DFT results

| compound | symmetry | functional | volume per atom [Å^3/atom] |
|---|---|---|---|
| Ag$_{3}$GaI$_{4}$ | P1 | r2SCAN+rVV10 | 33 |
| NaSr$_{6}$Ni$_{3}$O$_{12}$ | R32 | r2SCAN | 13 |
| Sm$_{2}$MoMn$_{3}$Ge$_{4}$ | C222 | r2SCAN | 19 |
| Ga$_{2}$IrO$_{5}$ | C2/m | r2SCAN | 10 |
| ScCrTaO$_{7}$ | P2$_{1}$ | r2SCAN+rVV10 | 13 |
| Cs(N2O3)(NO3) | P1 | r2SCAN | 17 |
| MnPd$_{2}$Zn$_{3}$ | Pmmm | r2SCAN | 14 |
| LiAl(SeO$_{4}$)$_{2}$ | C2 | r2SCAN | 16 |
| Au2ScRuO6 | No. 74 | r2SCAN+rVV10 | 12 |
| Ag$_{3}$CuHf$_{2}$O$_{6}$ | P6$_{3}$ | r2SCAN | 14 |
| MnZn$_{2}$Ga$_{2}$P$_{4}$ | Cm | r2SCAN+rVV10 | 19 |
| NbInSn | P2$_{1}$/c | r2SCAN | 22 |